Simulation summary

At the r2SCAN level, Sc$_6$AlGaO$_2$ (space group Fmmm) shows an electronic density of states near the Fermi level (within about 0.2 eV) of 0.527 states/eV per atom.

At the PBEsol level, Sc$_3$Au$_2$Zn$_2$In$_2$ (space group Cm) shows an electronic density of states near the Fermi level (within about 0.2 eV) of 0.647 states/eV per atom, a Hill shear modulus of 44.86 GPa, a Young's modulus (Voigt–Reuss–Hill average) of 116.2 GPa, a Hill-averaged Poisson ratio of 0.295, an isotropic aggregate V$_P$ of 4.205 km s⁻¹ and a transverse sound velocity v$_t$ of the polycrystalline aggregate of 2.267 km s⁻¹.

At the r2SCAN level, Hf3TiC2S2 (space group P-3m1) (+2.4% biaxial strain in the (0001) plane) shows a V/N of 14.7 A^3/atom.

According to PET-MAD-S 1.6 (machine-learned potential), Al$_8$Pb (space group I4/mmm) has a Hill shear modulus of 20.02 GPa, a Young's modulus (Voigt–Reuss–Hill average) of 55.24 GPa, a C11 of 96.78 GPa, a C12 of 69.61 GPa, a C13 of 62.69 GPa and a C33 of 107.1 GPa.

According to HSE06, BaGa2B2O7 (space group Cmcm) (-3% biaxial strain in the (001) plane) has a theoretical direct gap E$_g$,dir of 6.106 eV, an E(ε) − E(0) of 16.71 meV atom⁻¹ and a half-trace of the in-plane stress tensor (compression negative) of -7.158 GPa.

At the rev-vdW-DF2 level, W$_2$Re$_2$S$_5$Te$_3$ (space group P3m1) (+2% biaxial strain parallel to (0001)) shows an electronic density of states near the Fermi level (within about 0.4 eV) of 0.408 states/eV per atom, an E(ε) − E(0) of 9.753 meV atom⁻¹ and a half-trace of the in-plane stress tensor (compression negative) of 3.746 GPa.

According to MACE-MPA-0 (machine-learned potential), MgLaScO$_4$ (space group Aem2) has a ΔH$_f$ of -3.24 eV atom⁻¹.

At the PBEsol+DMFT level, Ti4MnAu3 (space group P4/mmm) (on the lattice of Ti4MnCu3) shows a highest long-lived on-site d-electron moment in the paramagnetic (PM) phase of 0.440 μ_B, a largest instantaneous d-shell moment m$_{inst}$ of 1.766 μ_B and a quasiparticle mass renormalization of 1.304.

According to r2SCAN, Ag$_2$CaSiSSe$_3$ (space group Cm) has a Hill shear modulus of 9.31 GPa, a Young's modulus (Voigt–Reuss–Hill average) of 25.94 GPa, a Hill-averaged Poisson ratio of 0.393, an isotropic aggregate V$_P$ of 3.415 km s⁻¹ and a transverse sound velocity v$_t$ of the polycrystalline aggregate of 1.436 km s⁻¹.

According to PBEsol, Cr5Fe3 (space group Cmmm) has a Hill-averaged Poisson ratio of 0.298, an isotropic aggregate V$_P$ of 7.145 km s⁻¹, a transverse sound velocity v$_t$ of the polycrystalline aggregate of 3.835 km s⁻¹ and a θ$_D$ from elastic constants of 574.2 K.

According to HSE06, Zr3Ir2PdAl3 (space group P-62m) (on the lattice of Zr3Co2PdAl3) has an electronic density of states near the Fermi level (within about 0.2 eV) of 0.294 states/eV per atom.

At the optB86b-vdW level, C2H8N4O3 (space group P21/c) (at 1.5 GPa) (remark: doubtful) shows an average electron effective mass of 2.26 m_e.

According to PBEsol, BaPt$_2$B$_2$ (space group I4/mmm) has an electronic density of states near the Fermi level (within about 0.2 eV) of 0.279 states/eV per atom.

At the PBEsol level, MnIn12 (space group Im-3) shows an electronic density of states near the Fermi level (within about 0.4 eV) of 0.501 states/eV per atom, a spin polarisation near the Fermi level of -15.91 % and a max. atomic spin moment m$_s$ of 3.508 μ_B.

At the PBEsol level, Y2Mo2O7 (space group Fd-3m) shows a total magnetic moment per atom of 0.36 μB/atom.

At the PBEsol level, Sn2Si5C (space group I-4) (+3.6% biaxial strain in the (001) plane, other dimensions held) shows a theoretical energy gap of 0.00 eV.

According to r2SCAN, Bi2Te3 (space group R-3m) (at 2 GPa) has a lattice parameter a of 4.383 Å, a lattice constant c of 29.13 Å, a D$_{calc}$ of 8.232 g/cm³, a ⟨d$_{NN}$⟩ of 3.123 Å, a smallest first-neighbour distance of bismuth of 3.099 Å and a largest Bi–ligand distance in the first coordination shell of 3.324 Å. When Bi2Te3 (tetradymite, R-3m) at ambient pressure is measured, the density is 7.7 g/cm³. When Bi2Te3 (trigonal, layered, R-3m) at ambient pressure is measured, a = 4.38, c = 30.36 Å.

At the r2SCAN level, rorisite (CaFCl) (space group P4/nmm) (+2.4% biaxial strain parallel to (001)) (remark: without LO-TO splitting) shows a highest Γ-point phonon frequency of 336 cm⁻¹.

According to PBEsol, strontium monoxide (space group P6$_3$/mmc) (+2% equibiaxial strain in (11-20), other strain components zero) has a m$_h$* (harmonic average over directions) of 0.759 m_e, a median optical transition energy E$_{med}$ of 7.888 eV, an E(ε) − E(0) of 8.571 meV atom⁻¹ and a half-trace of the in-plane stress tensor (compression negative) of 4.171 GPa.

According to WC, SrNiRuGe$_2$ (space group I-4m2) (+1.6% biaxial strain parallel to (100)) has an electronic density of states near the Fermi level (within about 0.2 eV) of 0.379 states/eV per atom.

At the PBEsol+U level, a 2D sheet of AmOI shows a theoretical energy gap of 1.53 eV.

According to r2SCAN, HgMg$_3$STe$_3$ (space group R3m) has an average electron effective mass of 0.13 m_e.

At the PBEsol level, Hf$_3$B$_4$ (space group Immm) (remark: doubtful: the average over energy may be far from the value at the Fermi level itself, and can even change the other way) shows an electronic density of states near the Fermi level (within about 0.2 eV) of 0.388 states/eV per atom.

According to MACE-MPA-0 (machine-learned potential), V$_3$Cr$_5$ (space group P4/mmm) has a ΔH$_f$ of -0.07 eV atom⁻¹.